single W atom adsorbed on a free-standing 1H-MoS2 monolayer containing one substitutional Re at one Mo site, at the top of the penetration barrier by r²SCAN+rVV10 -> minimum W–Re distance 2.61 Å, deformation energy of the sheet 7.66 eV